Calculations on SiSSe (Cc) with PET-MAD-S 1.6 (machine-learned potential) yield a κ<sub>l</sub>,avg (300 K) of 7.980 W m-1 K-1 and a directionally averaged lattice thermal conductivity at 300 K without isotope scattering of 8.294 W m-1 K-1.
Calculations on BaLaAgS<sub>3</sub> (Cmcm) (+1.5% uniaxial strain along [001]) with HSE06 hybrid DFT yield a lowest optical phonon frequency at Γ (imaginary shown as negative) of 45.87 cm⁻¹.
Calculations on γ-InSe (R3m) (at 1.5 GPa) with rev-vdW-DF2 (remark: without LO-TO splitting) yield a highest-frequency Γ mode without LO–TO splitting of 225 cm⁻¹. In experiments on InSe (γ (3R), R3m) at ambient pressure, the highest zone-centre phonon is 225 cm⁻¹ (single crystal, A1 nonpolar mode, Raman scattering).
With r2SCAN meta-GGA, we obtain for SrCdF<sub>4</sub> (I4<sub>1</sub>/a) (remark: without LO-TO splitting) a highest-frequency Γ mode without LO–TO splitting of 376 cm⁻¹.
Calculations on K7TaO6 (R3) with DFT (PBEsol) (remark: without LO-TO splitting) yield a highest-frequency Γ mode without LO–TO splitting of 621 cm⁻¹.
With vdW-DF3-opt2, we obtain for ScPS (P4/nmm) a theoretical band-gap energy of 0.0 eV.
With r2SCAN meta-GGA, we obtain for MgCdZn<sub>2</sub>S<sub>4</sub> (Amm2) a volumetric mass density of 3.601 g/cm^3, a mean NN distance of 2.373 Å, a unit-cell parameter a of 3.959 Å, a b-axis length of 9.389 Å, a length of lattice vector c of 9.817 Å and a mean bond length between the S site and its 4 nearest neighbours of 2.421 Å.
Calculations on La6Ga2NO (Fm-3m) with r2SCAN meta-GGA yield a theoretical band-gap energy of 0.0 eV.
Calculations on WVTiC<sub>3</sub> (P-6) with DFT (PBEsol) yield an elastic tensor component C<sub>13</sub> of 159.1 GPa, an elastic tensor component C<sub>33</sub> of 744.3 GPa, an elastic tensor component C<sub>44</sub> of 94.74 GPa, a largest on-site spin moment of 0.062 μ_B, a Hill-averaged Poisson ratio of 0.305 and a polycrystalline P-wave velocity of 7.292 km s⁻¹.
Calculations on monoclinic Cu<sub>2</sub>GeS<sub>3</sub> (Cc) (+1.5% biaxial strain in the (010) plane) with DFT (PBEsol) yield an E<sub>strained</sub> − E<sub>unstrained</sub> of 3.824 meV atom⁻¹ and a mean biaxial stress (tension positive) of 2.247 GPa.
With HSE06 hybrid DFT, we obtain for YInSe<sub>2</sub> (R3m) a ΔH<sub>f</sub> of -1.5 eV atom⁻¹.
Calculations on AlSc4InN6 (P3m1) with DFT (PBEsol) yield a m<sub>e</sub>* of 0.33 mₑ.
Calculations on anatase TiO<sub>2</sub> (-0.75% uniaxial strain along [100]) with GFN1-xTB (tight binding) yield an E<sub>strained</sub> − E<sub>unstrained</sub> of 0.173 meV atom⁻¹ and a uniaxial stress σ (positive in tension) of -0.633 GPa.
With MACE-MPA-0 (machine-learned potential), we obtain for Ca<sub>2</sub>HfNbN<sub>4</sub> (P2/m) a ΔH<sub>f</sub> of -1.4 eV atom⁻¹.
With optB88-vdW, we obtain for HfAg<sub>5</sub> (P4/mmm) (+2% biaxial strain in the (001) plane) an average volume per atom of 19 A^3/atom.
With r2SCAN meta-GGA, we obtain for Sc<sub>3</sub>TaO<sub>7</sub> (C222<sub>1</sub>) an average volume per atom of 12 A^3/atom.